{"formula": "Mo9Ge7", "sg": "I-42m", "case": "without spin polarization", "xc": "DFT-r2SCAN", "enthalpy of formation [eV per atom]": 0.00}
{"formula": "Cu2SnO5", "sg": "C2/c", "xc": "DFT-r2SCAN", "enthalpy of formation [eV per atom]": -0.99}